First-principles data

LDA predicts that TiHf2Si6 (C222, no. 21) (at the lattice parameters of TiTa2Si6) has a density of states within about 0.2 eV of the Fermi level of 0.363 states/eV per atom.